First-principles data

Compound  Symmetry  Case  Functional  Remark  Result
amorphous In-Zn-O with In:Zn = 2:1  -  In atom (bonded to 6 O; 3.84 Å from the defect) at an O vacancy holding one H (charge +1; as H on metal; the missing O was bonded to 2 In and 1 Zn; nearest metals Zn at 1.8 Å, In at 2.1 Å, In at 2.6 Å, In at 3.7 Å and Zn at 3.8 Å)  LAK on r²SCAN geometries  such values missed their lab check, which had only other elements; a learned potential made the glass; includes a lasting rearrangement of the glass  quadrupole coupling C_Q of ¹¹⁵In 126 MHz
amorphous In-Zn-O with In:Zn = 1:1  -  In atom (bonded to 5 O; 2.20 Å from the defect) at an O vacancy (charge +2; the missing O was bonded to 2 In and 2 Zn; nearest metals In at 2.2 Å, Zn at 2.3 Å, Zn at 2.5 Å, In at 2.7 Å and Zn at 2.9 Å)  r2SCAN meta-GGA  such values missed their lab check, which had only other elements; a learned potential made the glass; includes a lasting rearrangement of the glass; the sign means little, as η is near 1  quadrupole coupling C_Q of ¹¹⁵In 299 MHz; field-gradient asymmetry η 0.93
amorphous Ga-Zn-O with Ga:Zn = 2:1  -  O atom (bonded to 3 Ga; 3.61 Å from the defect) at an O vacancy with two H 3.4 and 5.8 Å away (charge +2; as one H on metal and a hydroxyl; the missing O was bonded to 2 Ga and 1 Zn; the metals nearest to the vacant site are Ga at 1.7 Å, Ga at 2.0 Å, Zn at 2.2 Å, Ga at 3.3 Å and Zn at 3.4 Å)  HSE06 on r²SCAN geometries  such values missed their lab check; a learned potential made the glass; includes a lasting rearrangement of the glass  quadrupole coupling C_Q of ¹⁷O 4.78 MHz
α-cristobalite SiO2(101) with 4.9 single silanols per nm²  -  reaction Ta-O-H* + SiH(NMe2)3 → Ta-O-SiH(NMe2)2* + HNMe2 (next cycle's ligand exchange; following O-H* + TaCl5 → O-TaCl4* + HCl and then O-TaCl4* + H2O → O-TaCl3(OH)* + HCl and then O-TaCl3(OH)* + H2O → O-TaCl2(OH)2* + HCl and then O-TaCl2(OH)2* + H2O → O-TaCl(OH)3* + HCl and then O-TaCl(OH)3* + H2O → O-Ta(OH)4* + HCl; the grafted Ta is bonded to one O and one OH of the surface), 1.63 nm² cell  rev-vdW-DF2//r²SCAN+rVV10  r2SCAN+rVV10 missed its lab check on barriers; a barrierless path may exist; a higher saddle may lie on the way; the saddle covers only a later part of the step  activation barrier (from the adsorbed state) 0.41 eV; transition-state energy (relative to the separated reactants) -0.84 eV; overall barrier (largest rise from any state to a later one, desorption included) 0.41 eV
solid Cr(C5H7O3)3 (C5H7O3 has SMILES COC(=O)C=C(C)[O-])  -  molecular crystal, space group P-1, 2 formula units per primitive cell, hypothetical packing copied from the Al analogue  rev-vdW-DF2  this method missed its lab check on differences between like compounds  change in zero-point energy on sublimation -5.9 kJ/mol
HNMe2 adsorbed on Si(111), with one F on each top Si atom  -  coverage 0.87 per nm², intact  rev-vdW-DF2//r²SCAN+rVV10  not checked against measurements; an idealized termination  adsorption energy (negative if bound) -0.59 eV
single cobalt adatom on Cu(100) whose surface layer is a quarter Au  -  -  r²SCAN+rVV10  this method missed its lab check on metal adatoms; the added element's arrangement is assumed  adsorption energy from the free atom (negative if bound) -3.318 eV
AlCl3 adsorbed on the Al-terminated RuAl(100) surface pre-covered by 13.0 F nm⁻²  -  A = 1.07 nm²  rev-vdW-DF2  the surface itself rearranges; the layer rearranges into a higher form than its reference, and a lower one may exist  shortest bond from adsorbate Cl to surface Al 2.38 Å; longest Al-Cl bond length within the adsorbate 2.27 Å
monoclinic HfO2  P21/c  In on Hf's site next to N on O's site, charge +1, spin 1/2, on the O site with 3 Hf at a mean 2.08 Å, about C1 symmetry, nucleus: In with 6 O at 2.09 to 2.31 Å, part of the defect, 3.1 Å from the atom with the most spin  PBEsol on HSE06 geometries  the isotropic part lacks core polarization  isotropic ¹¹⁵In hyperfine coupling a 0.84 MHz; axial ¹¹⁵In hyperfine coupling b (A∥ = a + 2b) 0.43 MHz
α-aluminium oxide  -  N–Zr complex (NO–ZrAl), charge +1, spin 1/2, about C1 symmetry, nucleus: O with 4 Al at 1.85 to 2.02 Å, 2.62 Å from the atom with the most spin  r²SCAN on HSE06 geometries  in a test radical the isotropic part was over 25% off the all-electron value  isotropic ¹⁷O hyperfine coupling a -17.1 MHz; axial ¹⁷O hyperfine coupling b (A∥ = a + 2b) -8.52 MHz
orthorhombic silicon carbodiimide nitride  Aea2, #41  substitutional Ni on the Si site (NiSi)  r2SCAN meta-GGA  this charge state isn't settled  distance from the Ni atom to its nearest neighbour, N (charge +2) 1.80 Å; displacement of the Ni atom from the lattice site (charge +2) 0.10 Å; distance from the Ni atom to its nearest neighbour, N (charge +1) 1.80 Å; displacement of the Ni atom from the lattice site (charge +1) 0.10 Å; distance from the Ni atom to its nearest neighbour, N (charge 0) 1.82 Å; displacement of the Ni atom from the lattice site (charge 0) 0.10 Å
(2×1)-reconstructed Si0.5Ge0.5(100) surface with each dimer atom terminated by one chlorine atom  -  etch step (*Si)GeCl3 → *SiCl + GeCl2(g) (GeCl2 leaving; once the site has reacted with 2 Cl2), at the Ge that starts bonded to Cl at 2.18, Cl at 2.18, Cl at 2.20, Cl at 2.77 and Si at 2.53 Å, whose 2.18 Å bond breaks, whose 2.53 Å bond breaks, 1.22 nm² cell  HSE06-D3(BJ)//r²SCAN+rVV10  not checked against measurements; includes the strain of a crowded layer; may include the relief of strain in an etched pit; one random arrangement of the alloy; other bonds change too  reaction energy (to the adsorbed products, before desorption) -0.57 eV
cubic iridium (Ir)  Fm$\bar{3}$m, No. 225  (111) cleavage through a layer of substitutional Bi on Ir sites, Γ_Bi = 3.91 nm⁻² (1 per 4 primitive 2D cells), cell charge q = 0, cleaved between atomic planes spaced by 2.22 Å  PBEsol on rescaled r²SCAN geometries  not checked against measurements  change in the rigid work of separation per Bi atom (from the pure crystal's) -2.14 eV; peak traction (in rigid separation, estimated at r2SCAN's peak opening) 32.4 GPa; relative change in the peak traction (from the pure crystal's, estimated at r2SCAN's peak opening) -27.5 %
Sc- and W-codoped o-HfO2 (Pca2₁), Sc at 6.25% and W at 3.12% of the cation sublattice  -  no applied stress, one quasirandom Hf29Sc2WO64 supercell, lowest-energy route found for polarity inversion of 32 f.u., path unconstrained  r²SCAN+rVV10  not checked against measurements  switching barrier 58.3 meV per formula unit
Mo  Im-3m  ordered alloy with Mn on 1 of 16 Mo sites, neutral Mo15Mn cell of symmetry Pm-3m, in tension along [100], other stresses relaxed  r2SCAN meta-GGA  -  strain energy (at 1% tensile strain) 1.7 meV/atom; strain energy (at 2.5% tensile strain) 10.5 meV/atom; strain energy (at 5% tensile strain) 39.9 meV/atom; strain energy (at 7.5% tensile strain) 84.2 meV/atom; strain energy (at 10% tensile strain) 139.6 meV/atom; strain energy (at 12.5% tensile strain) 201.3 meV/atom
gaseous RhCp(vtms)(CO)  -  name: carbonyl(cyclopentadienyl)(vinyltrimethylsilane)rhodium  binary-encounter-Bethe (BEB) theory on Hartree-Fock orbitals with an ωB97M-V threshold  not checked against measurements  total electron-impact ionization cross section at 8 eV 0.143 Å²; total electron-impact ionization cross section at 10 eV 0.722 Å²; total electron-impact ionization cross section at 12 eV 1.85 Å²; total electron-impact ionization cross section at 15 eV 4.78 Å²; total electron-impact ionization cross section at 20 eV 11.9 Å²; total electron-impact ionization cross section at 30 eV 22.9 Å²
gaseous In(OAc)3  -  name: tris(acetato)indium  G0W0@ωB97X-D3(BJ)//ωB97X-D3(BJ)  not checked against measurements  binding energy of occupied level 2 (counted from the highest, with levels of like energy grouped) 11.5 eV; binding energy of occupied level 3 (counted from the highest, with levels of like energy grouped) 11.8 eV; binding energy of occupied level 4 (counted from the highest, with levels of like energy grouped) 13.7 eV; binding energy of occupied level 5 (counted from the highest, with levels of like energy grouped) 14.0 eV; binding energy of occupied level 6 (counted from the highest, with levels of like energy grouped) 14.6 eV; binding energy of occupied level 7 (counted from the highest, with levels of like energy grouped) 14.7 eV
an extra Al atom in amorphous GeSe  -  charge +1, Fermi level at mid-gap, mean over cells' lowest sites  DD-PBE0 on r²SCAN geometries  not checked against measurements; a learned potential made the glass  solution energy (against a free Al atom) -4.29 eV
amorphous ZrO2 on an amorphous Al2O3 substrate  -  interstitial H (charge -1; 4.0 Å into the amorphous ZrO2 from the interface; nearest its centre are H at 0.0 Å, Zr at 2.1 Å and Zr at 2.2 Å) in a stack  PBEsol on HSE06 geometries  atoms' shifts narrowly missed their lab check; one small model of the interface; includes a wider rearrangement of the stack  initial-state Zr 3d binding-energy shift caused by the defect (one atom 3.3 Å from the defect's centre) -0.23 eV; initial-state Zr 3d binding-energy shift caused by the defect (one atom 3.4 Å from the defect's centre) -0.05 eV; initial-state Zr 3d binding-energy shift caused by the defect (one atom 3.5 Å from the defect's centre) -0.22 eV
adsorbate-free Co(0001)  -  reaction AlMe3 → AlMe2* + Me* (dissociative adsorption), surface supercell of 0.84 nm²  rev-vdW-DF2//r²SCAN+rVV10  r2SCAN+rVV10 missed its lab check on barriers; a barrierless path may exist; other bonds change too  activation barrier (from the start of the path) 0.10 eV; transition-state energy (relative to the separated reactants) -1.25 eV; reverse barrier 0.86 eV
an N vacancy near the interface of SiO2 on the polar faces of Al0.25Ga0.75N  -  5.9 Å into the Al0.25Ga0.75N from interface 2, the N face, (000-1), of Al0.25Ga0.75N against SiO2, total charge +2, reaction: H in the N vacancy → the vacancy + H on a nearby anion  r2SCAN meta-GGA  one path at one site in one model; the products have a lower arrangement; not checked against measurements  reverse barrier 0.70 eV; reaction energy (final less initial state) 1.66 eV
a-SiO2/a-InGaZnO4 stack (model 2)  -  added F atom (bonded to 1 Ga at 1.85 Å; 4.0 Å into the amorphous InGaZnO4 from the interface) at an O vacancy with added F (charge +1; 4.0 Å into the amorphous InGaZnO4 from the interface) in a stack  r²SCAN ΔSCF on HSE06 geometries  atoms' shifts narrowly missed their lab check; one small model of the interface; includes a wider rearrangement of the stack; atoms move off their sites  core-level F 1s binding energy (from the valence band maximum of amorphous InGaZnO4, calibrated to one measured line) 683.17 eV
cubic nickel monoaluminide  Pm-3m, #221  Ta randomly substituted for Al, 6% of Al sites or 2.8 defects per 100 total sites, initial magnetic moments parallel  LDA on PBEsol geometries  -  mean size of an atom's magnetic moment 0.00 μB; largest size of an atom's magnetic moment 0.00 μB
hexagonal GaN (P63mc) in which Y substitutes for 1.39% of the Ga (dopant concentration 6.1×10²⁰ cm⁻³)  -  periodic neutral impurities, r2SCAN lattice of the undoped host, spin-orbit coupling neglected  TASK on r²SCAN geometries  the same calculation in HSE06 missed its lab check  calculated change in the band gap on doping (between the host-like band edges) 0.049 eV